{"formula": "an O vacancy with added H near the interface of amorphous HfO2 on amorphous Al2O3", "case": "5.0 Å into the amorphous Al2O3 from interface 1", "xc": "HISS", "remark": "one site in one model; the defect moves or rebonds away from this site; an unsure charge correction; a lower structure may be missing; the passivant doesn't stay bonded at the defect; not checked against measurements", "hydrogen binding energy (positive when bound, relative to the free atom) for a charge-conserving reaction at q = +2 [eV]": -0.95}
{"formula": "low quartz (silica)", "case": "V_{O}-C_{Si} complex, net spin 0 μB at charge -2 and 1 μB at charge -3, in a metastable form at charge -2", "xc": "HISS", "remark": "it has rearranged away from the named sites; an unsure charge correction; from an extrapolated curve; such values missed their lab check", "relaxation energy in charge state -3, from the equilibrium geometry of charge state -2 [eV]": 4.56}
{"formula": "amorphous In-Ga-Zn-O (In:Ga:Zn = 4:1:1)", "case": "Ga atom (bonded to 5 O; 2.54 Å from the defect) at interstitial H (charge +1; as a hydroxyl; nearest metals Zn at 2.3 Å, Ga at 2.5 Å, In at 2.6 Å, In at 3.4 Å and In at 3.4 Å)", "xc": "r2SCAN", "remark": "not checked against measurements; a learned potential made the glass; includes a lasting rearrangement of the glass; without the cell's charged background, about 0.2 eV higher per unit of positive charge; with the core hole its sign may differ", "Ga 1s XPS binding energy shift (initial-state approximation) referenced to the mean of all Ga sites in the defect-free film [eV]": 0.06, "initial-state chemical shift of the Ga 1s XPS binding energy from the same atom's defect-free value [eV]": 0.13}
{"formula": "HfO2", "sg": "Pca21", "case": "F on O's site next to Y on Hf's site, charge +1, spin 1/2, on the O site with 3 Hf at a mean 2.10 Å, about C1 symmetry, nucleus: Hf with 7 O at 2.09 to 2.23 Å, 2.12 Å from the atom with the most spin", "xc": "HSE06", "remark": "the electron may be partly the host's own; the isotropic part lacks core polarization", "principal component of A(¹⁷⁷Hf) with the smallest absolute value [MHz]": -18.0, "¹⁷⁷Hf principal hyperfine coupling constant (middle by magnitude) [MHz]": -18.3, "largest-magnitude principal value of the ¹⁷⁷Hf hyperfine tensor [MHz]": -20.2}
{"formula": "Ga vacancy with added 2 H near the interface of SiO2 on the polar faces of GaN", "case": "3.3 Å into the GaN from interface 1, the Ga face, (0001), of GaN against SiO2", "xc": "r2SCAN", "remark": "one site in one model; the defect moves or rebonds away from this site; not checked against measurements", "binding energy (positive if bound) relative to 2 separate atoms of interstitial H 4.8 Å into the GaN (Fermi level at the VBM of GaN) [eV]": 4.01}
{"formula": "the aqueous oxidation of the Si-H bond of SiH(SiH3)2-H (a cluster model of silicon) by H2O2", "case": "2 further explicit waters, etchant at 1 mol/L, multistep oxidation", "xc": "PBE0-D3(BJ)/SMD//B3LYP-D4", "remark": "this method missed its lab check", "G(reactant complex) − G(separated reactants) at 25 °C [kJ/mol]": 28.2, "ΔG‡(TS1) vs. separated reactants (Si–O formation, 25 °C) [kJ/mol]": 120.0, "ΔG(separated reactants → intermediate adduct) at 25 °C [kJ/mol]": 111.9, "Gibbs free energy of TS2 (H–O bond formation, Si–H and O–O bond cleavage) relative to the separated reactants at 25 °C [kJ/mol]": 131.2, "Gibbs free energy of the product complex relative to the separated reactants at 25 °C [kJ/mol]": -388.1}
{"formula": "bare Pt(111) surface", "case": "one impact of a neutral 4 eV Xe atom, incident at 45° from the normal, on a line that passes 1.61 Å from Pt at the top and 0.84 Å from Pt at the top, slab at 0 K, at the moment of the greatest force on the projectile", "xc": "r²SCAN+rVV10 on r²SCAN geometries", "remark": "not checked against measurements; one trajectory, not a mean", "E_pot relative to the resting slab plus the isolated projectile [eV]": 1.06}
{"formula": "cubic OsAl", "sg": "#221", "case": "aluminum vacancy diffusion, self-diffusion", "xc": "optB86b-vdW on r²SCAN geometries", "remark": "not checked against measurements; activation energies built on it missed their lab check", "migration barrier in all three dimensions [eV]": 3.50}
{"formula": "an extra C atom in amorphous Ti42C17N41", "case": "in one cell, at the highest saddle of the easiest endless path, with nearby atoms N 2.03, Ti 2.05, Ti 2.08, Ti 2.10, Ti 2.21, N 2.27, Ti 2.30 Å away, without zero-point energy", "xc": "PBEsol on rescaled r²SCAN geometries", "remark": "not checked against measurements; the glass itself settled at a site, which makes this unsure; a most stable site has a host atom moved to another place, and a lower one may have been missed; an unconverged hop may be higher; exchange with the host's own atoms wasn't searched, and may be easier; for H in metallic glasses such barriers are mostly above the measured ones; a learned potential made the glass", "activation barrier for diffusion [eV]": 3.56}
{"formula": "reaction SiH3N(CH3)2* → N(CH3)2* + SiH3* on Ru/Si-terminated CsCl-type RuSi(110) precovered with 12.3 F per nm²", "case": "0.97 nm² cell", "xc": "harmonic transition-state theory on RPBE//rev-vdW-DF2", "remark": "the layer has a lower arrangement that the search missed; the surface itself rearranges; counts from the reactant's rearranged layer; the top may be too high, as its layer is in a higher form than the reactant's; may include a further rebuilding of the surface; only an estimate, as no saddle converged; may be too fast, as any rise to the separated fragments isn't counted", "log10 of the probability of reaction per impinging gas molecule at 300 °C, provided the layer does not block it": -66.5}
{"formula": "V_O–H complex near the o-HfO2(100)/a-SiO2 interface", "case": "0.7 Å into the orthorhombic HfO2 from interface 1", "xc": "r2SCAN", "remark": "one site in one model; the passivant doesn't stay bonded at the defect; the defect moves or rebonds away from this site; its depth differs with its charge; the same calculation in HSE06 missed its lab check", "CTL (+3/+1) relative to the o-HfO2 VBM [eV]": 2.91}
{"formula": "amorphous In-Ga-Zn-O (In:Ga:Zn = 2:1:3)", "case": "H atom (of a hydroxyl; nearest O at 0.988 and 2.54 Å; its O has Zn at 2.05 Å (which has 4 O), In at 2.16 Å (5 O), In at 2.51 Å (6 O); H at 1.59 Å) at two interstitial H from a split H2 (charge 0; as one H on metal and a hydroxyl; the metals nearest to either H are Zn at 1.7 Å, Zn at 1.8 Å, Zn at 2.2 Å, In at 2.6 Å and In at 2.8 Å)", "xc": "r2SCAN", "remark": "such values missed their lab check, which had only other elements; a learned potential made the glass", "²H C_Q [MHz]": 0.232, "quadrupolar asymmetry": 0.07}
{"formula": "wurtzite beryllium oxide", "case": "Cr_{i}, in the growth that favours it most, with chemical potentials relative to the elements of 0 eV for Cr", "xc": "r²SCAN with HSE06 band edges", "remark": "a lower state may be missing; not checked against measurements", "formation energy in the +1 charge state with the Fermi level at the valence band maximum [eV]": 5.16, "formation energy in the 0 charge state with the Fermi level at the valence band maximum [eV]": 12.17, "formation energy in the -2 charge state with the Fermi level at the valence band maximum [eV]": 27.19}
{"formula": "an As vacancy with added 2 H near the interface of Al2O3 on As-terminated GaAs(001)", "case": "0.7 Å into the GaAs from interface 1, the upper As-terminated (001) face of GaAs against Al2O3", "xc": "r2SCAN", "remark": "one site in one model; one charge is only metastable; the same calculation in HSE06 missed its lab check", "energy of the 0/-1 transition level relative to the valence-band edge of GaAs [eV]": -0.21}
{"formula": "GaSb (F-43m) with Hg replacing 3.12% of the Ga atoms (5.5×10²⁰ cm⁻³)", "case": "periodic array of neutral dopants, at the undoped r2SCAN+rVV10 lattice, no spin-orbit coupling", "xc": "LAK on r²SCAN geometries", "remark": "not checked against measurements", "shift of the lowest split CBM level upon doping [eV]": 0.026, "spectral weight of the lowest sublevel of the split CBM [%]": 88, "shift with doping of the next-to-lowest level of the split conduction band minimum (CBM) [eV]": 0.240, "CB-edge spectral weight in the 2nd-lowest split level [%]": 9}
{"formula": "Ni(111) with one atom added on the surface", "case": "reaction Ni(CO)3* → Ni(CO)3(g) at the added Ni atom (originally bonded to 3 Ni), 1.30 nm² cell", "xc": "rev-vdW-DF2//r²SCAN+rVV10", "remark": "not checked against measurements; a ligand lies nearer to the terrace than to the adatom; a state may be metastable", "etch product desorption energy [eV]": 2.85}
{"formula": "bixbyite indium oxide", "case": "Mo_{In}-Al_{In} complex, charge +1, spin 1, on the In site with 6 O at a mean 2.18 Å and the In site with 6 O at a mean 2.19 Å, about C1 symmetry, nucleus: In with 6 O at 2.13 to 2.26 Å, 3.39 Å from the atom with the most spin", "xc": "PBEsol on HSE06 geometries", "remark": "not a gapped ground state in this method", "quadrupolar coupling constant C_Q of ¹¹⁵In [MHz]": 134, "integrated spin magnetization in the atom's Voronoi volume [electrons]": 0.010}
{"formula": "amorphous In-Ga-Zn-O (In:Ga:Zn = 1:3:6)", "case": "Zn atom (bonded to 4 O at 1.99 to 2.05 Å), defect-free, quenched sample 7", "xc": "HSE06 on r²SCAN geometries", "remark": "such values missed their lab check; a learned potential made the glass", "⁶⁷Zn quadrupole coupling constant (C_Q) [MHz]": -13.3}
{"formula": "cleavage of the Ge-H bond of GeH(SiH3)2-H (a cluster model of SiGe) by OH⁻ with N(CH3)4⁺ in aqueous solution", "case": "3 further explicit waters, etchant at 1 mol/L, its parts already together, direct path with no adduct", "xc": "ωB97M-V/C-PCM//B3LYP-D4", "remark": "this method missed its lab check; no saddle was found, so a constrained structure stands in for it", "free energy of TS1 (forming Ge-O, breaking Ge-H) relative to isolated reactants at 25 °C [kJ/mol]": 128.0}
{"formula": "GaAs (gallium arsenide)", "case": "Ga_{As}-C_{As} complex, charge +1, Cs symmetry, local vibrational mode: the 2nd highest of 3", "xc": "RPBE at r²SCAN's lattice", "remark": "the structure may be metastable in r2SCAN; the ground state's spin is unsure", "vibrational wavenumber in the harmonic approximation using a cell with 64 sites and a single k point [cm^-1]": 574}
{"formula": "rearranged amorphous InGaZnO4 with OH, then modified by replacing OH with Cl (5.2 per nm²)", "case": "recoil ejection of GaCl from the surface, kick along the outward normal to the group GaCl as a whole with ligands that it shared with its neighbours, which has 3 Ga-O and 1 Cl-In bonds to the surface and whose Ga lies 3.27 Å below the highest atom, 1.16 nm² cell at 0 K, one trajectory after a recoil of 15.49 eV", "xc": "r²SCAN molecular dynamics", "remark": "a learned potential made the glass", "peak restoring force F_max on GaCl [eV/Å]": 6.44, "GaCl rise at max. force [Å]": 1.04, "ejection angle from the surface normal as the GaCl clears the surface [°]": 44, "in-plane translational energy of GaCl on leaving the surface [eV]": 1.71, "internal kinetic energy E_kin,int of GaCl on clearing the surface [eV]": 0.05, "E_k(slab) when the GaCl gets clear of the surface [eV]": 1.94}
{"formula": "entrance-channel complex of the gas-phase ScCl3 + GeH3 → ScCl2 + GeH3Cl abstraction", "case": "doublet", "xc": "PBE0-D3(BJ)//ωB97X-D3(BJ)", "remark": "not checked against measurements", "enthalpy relative to the separated reactants at 298 K [kJ/mol]": -51.8}
{"formula": "bare Mo(110) surface", "case": "band of the Mo-C stretch of C bonded to three Mo and O (one mode per cell) at the reacting site after the step CoCp(CO)2 → Co(C5H5)(CO)* + CO*, 1.1 nm² cell", "xc": "PBEsol", "remark": "the product may have lower forms", "bond length averaged over the stretching bonds [Å]": 2.166}
{"formula": "pre-reactive complex in the gas-phase reaction of IrCl3 with (CH3)3CNH2 forming Ir((CH3)3CNH)Cl2 and HCl", "case": "triplet", "xc": "ωB97X-D3(BJ)", "H-Cl bond distance (bond that forms during the reaction) [Å]": 2.70, "H-Cl MBO (bond formed on reaction)": 0.03}